Simulation summary

## Ir in Fm-3m, (111) cleavage through a layer of substitutional Os on Ir sites, 3.91 Os per nm² or 1 per 4 primitive cells of the plane, neutral cell, cut between atomic planes 2.22 Å apart, with Os on the relaxed surface after cleaving
r²SCAN results
Bader charge on Os: 0.23 e
shortest Os-Ir interatomic distance: 2.631 Å
Os height above the topmost host atom: -0.05 Å